DFT results

formula & space group & case & functional & pair interaction energy (negative = attractive) [eV] \\
\hline
ZrSc7Pt4Zn2 & Cm, no. 8 & middle impurity pair & PET-MAD-S 1.6 (machine-learned potential) & -0.098 \\